First-principles data

We ran transition-state theory on rev-vdW-DF2//r2SCAN+rVV10 on the reaction Ru(dmbd)(CO)3 → Ru(dmbd)(CO)2* + CO (Ru(dmbd)(CO)3 = tricarbonyl(2,3-dimethylbutadiene)ruthenium) at a full inhibitor layer of trimethoxy(propyl)silane (bound by Si(nPr)(OMe)3 + H* → SiC5H13O2* + CH4O; 2.8 per nm²), less one molecule per cell, on a-SiO2 with a surface OH coverage of 4.1 per nm² (1.45 nm² cell, gas at 10 Pa) (remark: not checked against measurements; a spectator ligand has slipped on or left its metal; from a constrained structure, not a true saddle; one patch of a glass that a learned potential made; the products lie above the transition state; the separated products may be too high; the slab has a lower form; with estimated vibrations) and found that its log10 of the net rate per site in s⁻¹ at 150 °C, ignoring competing reactions is -25.0, its log10 of the net rate per site in s⁻¹ at 250 °C, ignoring competing reactions is -20.4 and its log10 of the net rate per site in s⁻¹ at 350 °C, ignoring competing reactions is -17.3.

When the reaction [C6H5N]H* + Mo(NMe2)4 → [C6H5N]Mo(NMe2)3* + HNMe2 (Mo(NMe2)4 = tetrakis(dimethylamido)molybdenum) at a full inhibitor layer of aniline (bound by aniline + OH* → C6H6N* + H2O; 4.5 per nm²), less one molecule per cell, on a-Al2O3 with a surface OH coverage of 7.2 per nm² (1.11 nm² cell, gas at 10 Pa) is calculated with transition-state theory on optB88-vdW//r2SCAN+rVV10 (remark: not checked against measurements; an unconfirmed saddle; its electronic state is in doubt; one patch of a glass that a learned potential made; the separated products may be too high; the slab has a lower form; with estimated vibrations), the log10 of the net rate per site in s⁻¹ at 150 °C, ignoring competing reactions is -23.3, the log10 of the net rate per site in s⁻¹ at 250 °C, ignoring competing reactions is -19.9 and the log10 of the net rate per site in s⁻¹ at 350 °C, ignoring competing reactions is -17.5.

We ran transition-state theory on r2SCAN+rVV10 on the reaction HfCp(NMe2)3 → C11H22HfN3* + H* (by C-H scission; HfCp(NMe2)3 = (cyclopentadienyl)tris(dimethylamido)hafnium) at a full inhibitor layer of butylamine (bound by BuNH2 → C4H10N* + ½ H2; 6.1 per nm²) on bare Cu(111) surface (1.48 nm² cell, gas at 10 Pa) (remark: not checked against measurements; a surface atom is drawn up, over an unknown barrier; from a constrained structure, not a true saddle; the final products' energy is unknown; with estimated vibrations) and found that its log10 of the net rate per site in s⁻¹ at 150 °C, ignoring competing reactions is -49.9, its log10 of the net rate per site in s⁻¹ at 250 °C, ignoring competing reactions is -40.9 and its log10 of the net rate per site in s⁻¹ at 350 °C, ignoring competing reactions is -34.7.

When the reaction O-H* + SiMe3(NHSiMe3) → O-SiMe3* + SiMe3(NH2) (SiMe3(NHSiMe3) = hexamethyldisilazane) on a-HfO2 with a surface OH coverage of 6.7 per nm² (1.19 nm² cell, gas at 10 Pa) is calculated with transition-state theory on r2SCAN+rVV10 (remark: this method missed its lab check on sticking probabilities; a lower path may exist; one patch of a glass that a learned potential made), the log10 of the net rate per site in s⁻¹ at 150 °C, ignoring competing reactions is -3.5, the log10 of the net rate per site in s⁻¹ at 250 °C, ignoring competing reactions is -3.5, the log10 of the net rate per site in s⁻¹ at 350 °C, ignoring competing reactions is -3.5 and the log10 of the net rate per site in s⁻¹ at 450 °C, ignoring competing reactions is -3.5.

We ran transition-state theory on optB88-vdW//r2SCAN+rVV10 on the reaction [C2H5O]* + Ru(EtCp)2 → EtCp* + [C2H5O]Ru(EtCp) (Ru(EtCp)2 = bis(ethylcyclopentadienyl)ruthenium) at a full inhibitor layer of ethanol (bound by EtOH → C2H5O* + ½ H2; 5.9 per nm²), less one molecule per cell, on bare Mo(110) surface (1.54 nm² cell, gas at 10 Pa) (remark: not checked against measurements; a lower path may exist; from a constrained structure, not a true saddle; the final products' energy is unknown; the reference layer relaxed to a lower form; with estimated vibrations) and found that its log10 of the net rate per site in s⁻¹ at 150 °C, ignoring competing reactions is -42.2, its log10 of the net rate per site in s⁻¹ at 250 °C, ignoring competing reactions is -34.4 and its log10 of the net rate per site in s⁻¹ at 350 °C, ignoring competing reactions is -29.1.

We ran transition-state theory on optB88-vdW//r2SCAN+rVV10 on the reaction O-H* + Ru(PhEt)(Et-chd) → O-Ru(PhEt)(Et-chd·H)* (Ru(PhEt)(Et-chd) = (1-ethyl-1,4-cyclohexadiene)(ethylbenzene)ruthenium) on β-Si3N4(0001) with mixed OH/NH termination (6.0 and 6.0 groups per nm², respectively) (1.50 nm² cell, gas at 10 Pa) (remark: r2SCAN+rVV10 missed its lab check on sticking probabilities; a lower path may exist; the product can fall back, so it assumes a further step that takes 1 s; the slab has a lower form) and found that its log10 of the net rate per site in s⁻¹ at 150 °C, ignoring competing reactions is -10.8, its log10 of the net rate per site in s⁻¹ at 250 °C, ignoring competing reactions is -11.8, its log10 of the net rate per site in s⁻¹ at 350 °C, ignoring competing reactions is -12.5 and its log10 of the net rate per site in s⁻¹ at 450 °C, ignoring competing reactions is -13.0.

When the reaction Hf(OtBu)4 → Hf(OtBu)3* + OtBu* (Hf(OtBu)4 = tetrakis(tert-butoxo)hafnium) at a full inhibitor layer of trimethoxy(propyl)silane (bound by Si(nPr)(OMe)3 → SiC6H15O3* + ½ H2; 1.9 per nm²), less one molecule per cell, on bare Ru(0001) surface (1.57 nm² cell, gas at 10 Pa) is calculated with transition-state theory on r2SCAN+rVV10 (remark: not checked against measurements; the product can fall back, so it assumes a further step that takes 1 s; with estimated vibrations), the log10 of the net rate per site in s⁻¹ at 150 °C, ignoring competing reactions is -13.8, the log10 of the net rate per site in s⁻¹ at 250 °C, ignoring competing reactions is -14.3 and the log10 of the net rate per site in s⁻¹ at 350 °C, ignoring competing reactions is -14.8.

We ran transition-state theory on r2SCAN+rVV10 on the reaction SiMe3Cl → SiMe3* + Cl* (SiMe3Cl = chlorotrimethylsilane) on bare TiN(100) (1.16 nm² cell, gas at 10 Pa) (remark: this method missed its lab check on sticking probabilities; its electronic state is in doubt; the product can fall back, so it assumes a further step that takes 1 s) and found that its log10 of the net rate per site in s⁻¹ at 150 °C, ignoring competing reactions is -2.3, its log10 of the net rate per site in s⁻¹ at 250 °C, ignoring competing reactions is -3.3, its log10 of the net rate per site in s⁻¹ at 350 °C, ignoring competing reactions is -4.7 and its log10 of the net rate per site in s⁻¹ at 450 °C, ignoring competing reactions is -5.7.